Calculations on gaseous Si(NC4H8) (name: (pyrrolidino)silicon) with CCSD(T)//ωB97X-D3(BJ) (remark: not checked against measurements) yield a vertical ionization energy of 6.36 eV and an adiabatic ionization energy of 6.26 eV. Calculations on gaseous H2 (name: hydrogen) with PBE0-D3(BJ)//ωB97X-D3(BJ) yield a vertical ionization energy of 16.23 eV and an adiabatic ionization energy of 15.09 eV. With B2GP-PLYP-D3(BJ)//ωB97X-D3(BJ), we obtain for gaseous Si(CH2SiMe3)F3 (name: trifluoro(trimethylsilylmethyl)silane) (remark: not checked against measurements) a vertical ionization energy of 10.78 eV and an adiabatic ionization energy of 9.59 eV. With r2SCAN-D4//ωB97X-D3(BJ), we obtain for gaseous SnI (name: tin monoiodide) (remark: not checked against measurements) a vertical ionization energy of 7.06 eV, an adiabatic ionization energy of 7.06 eV and an adiabatic electron affinity of 1.58 eV.